Calculated properties

[vdW-DF2] In6Ga2PAs7 (Pm), neutral Li interstitial, 32-atom cell, from the pure elements (remark: doubtful: it includes the strain energy of another functional's geometry): E_f = 0.24 eV
[GGA-PBEsol] 2H-gallium arsenide, neutral Ga vacancy, As-rich limit, 36-atom supercell: E_f = 2.51 eV
[r²SCAN] ZrTa2C3 (P-3m1), neutral interstitial H, 24-site supercell, all Δμ = 0 relative to the elemental phases: E_f = 1.63 eV
[GGA-PBEsol] CrMoN2 (P3m1), neutral N vacancy (site 4 of 4), 32-site supercell, all Δμ = 0 relative to the elemental phases: E_f = 1.51 eV
[r2SCAN+D3(BJ)] Cu3In2AlO6 (C2/m), neutral antisite Al on the Cu sublattice (4-fold site), 36-site supercell, all Δμ = 0 relative to the elemental phases: E_f = -0.59 eV
[r2SCAN+D3(BJ)] YSc3AlN5 (Cm), neutral Sc vacancy (site 1 of 3), 50-site supercell, all Δμ = 0 relative to the elemental phases (remark: doubtful: it includes the strain energy of another functional's geometry): E_f = 9.81 eV
[MACE-MPA-0 (machine-learned potential)] ScB7N8 (Cm), neutral N vacancy (site 5 of 8), 48-site supercell, all Δμ = 0 relative to the elemental phases (remark: doubtful: it includes the strain energy of another functional's geometry): E_f = 5.27 eV
[LAK] rock salt silver chloride, neutral Ag vacancy, Ag-rich limit, 32-atom supercell (remark: doubtful: it includes the strain energy of another functional's geometry): E_f = 1.04 eV
[PBE+D3(BJ)] SnPtS2Se2 (P-3m1), neutral S interstitial, 24-atom cell, from the pure elements: E_f = 1.58 eV
[GGA-PBEsol] LiAlO2 (P41212), neutral Al interstitial, 32-atom cell, from the pure elements: E_f = 4.80 eV
[SevenNet-0 (machine-learned potential)] ordered In0.5Al1.5O3 (R3), neutral Al vacancy (site 2 of 3), 40-site supercell, all Δμ = 0 relative to the elemental phases: E_f = 11.31 eV
[LDA] ordered Ge0.875Si0.125 (R3), neutral Si vacancy, Si-rich limit, 32-atom supercell: E_f = 0.84 eV